| Formula | Symmetry | System | Method | Na binding energy (one added atom) [eV] | Insertion voltage V_ins (one Na atom added) [V] | ΔV_rel(Na_i) [Å3] | net cell magnetic moment change ΔM for one added Na atom [μB] |
|---|---|---|---|---|---|---|---|
| CrB-type ZrSi | - | Naᵢ center | DFT-r2SCAN | -6.27 | -6.27 | 19.3 | 0.00 |
| Hg₂CdSe₃ | No. 9 | Naᵢ center | r2SCAN+rVV10 | 1.04 | 1.04 | 14.9 | 0.00 |